PW91 predicts that the sodium copper indium phosphide Na2CuInP2 (space group P-4m2) has an E_f of -0.28 eV/atom.

WC gives the tantalum indium carbide Ta2InC (space group P63/mmc) an E_f of -0.47 eV/atom.